According to DD-PBE0, F interstitial in amorphous In-Zn-O (In:Zn = 2:1) (site where it relaxes to a fluoride ion in charge state -1, d(F–Zn) = 2.07, 2.49 Å, d(F–In) = 2.12 Å, E$_{F}$ = E$_{CBM}$, μ_F = ½E(F$_{2}$)) (remark: a learned potential made the glass; not checked against measurements; one site in one model; includes a lasting rearrangement of the glass) has a defect formation energy, q = -1 of -3.38 eV.